Computed values

With r²SCAN, we obtain for Dy$_{5}$P$_{4}$S (space group I4/m) a ρ$_{calc}$ of 7.20 g cm⁻³, an energy above the convex hull of competing phases of -2 meV/atom and a density of states at the Fermi level of 0.17 per eV per atom.